compound, symmetry, theory, remark, energy of formation [eV/atom]
ordered ScTe0.5S0.5, No. 166, PBEsol, -, -1.6
La2CuAuZn4Ge2, No. 38, AM05, doubtful: it includes the strain energy of another functional's geometry, -0.5
SrAuZn2Ga, No. 107, r²SCAN, -, -0.5
BaMgSbF, P4/nmm, r²SCAN, -, -2.2